Simulation summary

| Compound | Space group | Case | Theory | Result |
|---|---|---|---|---|
| β-InSe | - | substitutional antimony impurity at the selenium site | r2SCAN+rVV10 with HSE06 band edges | zero-phonon energy for electron capture at a centre of charge 0 0.86 eV; relaxation energy for electron capture in charge state 0 0.23 eV; avg. phonon energy (e⁻ capture at q = 0) 14 meV; Huang–Rhys factor S (lower bound, electron capture, q = 0) 16.3; classical NMP barrier (e⁻ capture, initial charge state 0) 0.45 eV; photoluminescence peak energy for radiative recombination of a conduction-band electron with the defect in charge state 0 0.64 eV |
| Ga12NiPr2 | P4/nbm | neutral gallium vacancy defect, at (0.25, 0.25, 0.34), Wyckoff 4g, in the Ga-rich regime | r²SCAN | unrelaxed defect formation energy 1.52 eV; net magnetic moment change without the 4f contribution 0.0 Bohr magnetons |